First-principles data

With r2SCAN with half a core hole, we obtain for an O atom (of a hydroxyl; neighbours Ga at 1.93 Å (which has 4 O), Zn at 2.18 Å (4 O); H at 0.975 Å; 0.98 Å from the defect) at interstitial H (charge +1; as a hydroxyl; nearest metals Ga at 2.4 Å, Zn at 2.5 Å, Zn at 2.7 Å, Zn at 2.7 Å and Zn at 3.2 Å) in InGaZnO₄ in a low-density amorphous state at 4.75 g/cm³ (remark: such values missed their lab check; a learned potential made the glass) a shift of the onset of the O K-edge absorption (relative to the same atom without the defect) of 1.76 eV and a shift of the centroid of the O K-edge absorption (relative to the same atom without the defect) of 1.11 eV.